Calculated properties

Al$_{2}$Co$_{3}$NiPtTi$_{3}$ [Cm]
functional: r2SCAN
ΔE$_{f}$: -0.62 eV per atom

Ba$_{2}$NiPt [R3m]
functional: MACE-MPA-0 (machine-learned potential)
ΔE$_{f}$: -0.42 eV per atom

Sr3V2O8 [C2]
functional: PBEsol
ΔE$_{f}$: -2.93 eV per atom

Zr3NiIrPdAl3 [P-6]
functional: vdW-DF
remark: doubtful: it includes the strain energy of another functional's geometry
ΔE$_{f}$: -0.79 eV per atom

CaCuGaPd [R3m]
functional: r²SCAN+SOC
remark: doubtful: it includes the strain energy of another functional's geometry
ΔE$_{f}$: -0.51 eV per atom

AsO$_{8}$PSc$_{2}$ [Amm2]
functional: SevenNet-l3i5 (machine-learned potential)
ΔE$_{f}$: -2.53 eV per atom

Mg$_{4}$PdZn$_{2}$ [R$\bar{3}$m]
functional: LDA
remark: doubtful: it includes the strain energy of another functional's geometry
ΔE$_{f}$: -0.24 eV per atom

Y2Sb [I4/mmm]
functional: PBEsol
ΔE$_{f}$: -0.88 eV per atom

Mg$_{2}$SSe$_{4}$TeZn$_{4}$ [Cm]
functional: vdW-DF3-opt2
ΔE$_{f}$: -0.83 eV per atom

Hf$_{4}$S$_{8}$Se$_{2}$V [Cm], atomically thin sheet, number of layers: 1
functional: HSE06+D3(BJ)
remark: doubtful: it includes the strain energy of another functional's geometry
ΔE$_{f}$: -1.50 eV per atom

Ta4Nb3W3 [Amm2]
functional: mBEEF
remark: doubtful: it includes the strain energy of another functional's geometry
ΔE$_{f}$: -0.04 eV per atom

CuTe$_{2}$Ti$_{6}$ [P$\bar{6}$2m]
functional: r2SCAN
ΔE$_{f}$: -0.42 eV per atom